Computed values

1. YSc2AlInN5 (C2/m): DFT (PBEsol) (remark: doubtful) hole mass (harmonic mean over directions) 0.729 m_e
2. Rh4As4Te3Se (R3): DFT (r2SCAN) hole mass (harmonic mean over directions) 0.299 m_e, shear modulus (Hill average) 84.59 GPa, Young's modulus (Hill average) 208.9 GPa, energy of mixing from RhAsTe and RhAsSe in the P213 structure 17.49 meV/atom, Poisson's ratio (Hill average) 0.234, longitudinal speed of sound in a polycrystal 5.398 km/s
3. InGa3AlP3As2 (C222): SG4 hole mass (harmonic mean over directions) 0.202 m_e, energy of mixing from In4AlP3As2 and Ga4AlP3As2 in the I-4m2 structure 9.564 meV/atom
4. Sr2Sc2O5 (C2/m): DFT (PBEsol) hole mass (harmonic mean over directions) 1.391 m_e, shear modulus (Hill average) 44.28 GPa, Young's modulus (Hill average) 113.3 GPa, Poisson's ratio (Hill average) 0.280, longitudinal speed of sound in a polycrystal 5.739 km/s
5. Tl2Cu2GeTe4 (Fmm2): HISS (remark: doubtful) hole mass (harmonic mean over directions) 0.363 m_e
6. GaAl2Te3 (C2/m): r2SCAN+rVV10 hole mass (harmonic mean over directions) 0.478 m_e
7. SrCO3 (Ama2): r2SCAN+D4 (remark: doubtful) hole mass (harmonic mean over directions) 3.896 m_e
8. KAgC2 (P42/mmc): DFT (PBEsol) hole mass (harmonic mean over directions) 2.023 m_e
9. CaZrNb2O8 (I-4m2): mBJ hole mass (harmonic mean over directions) 1.931 m_e
10. Hf4PtS10 (C2/m), nanosheet, number of layers: 1: vdW-DF-C09 hole mass (harmonic mean over directions) 0.411 m_e
11. Li2TlAsSeS3 (Cm): DFT (PBEsol) hole mass (harmonic mean over directions) 0.459 m_e, shear modulus (Hill average) 13.63 GPa, Young's modulus (Hill average) 35.38 GPa, highest zone-centre vibration of the computed cell 391.3 cm⁻¹, energy of mixing from Li2TlAsS4 and Li2TlAsSe4 in the I-42m structure 1.432 meV/atom, Poisson's ratio (Hill average) 0.298
12. CsTaP2O8 (C2/m): DFT (LDA) (remark: doubtful) hole mass (harmonic mean over directions) 3.711 m_e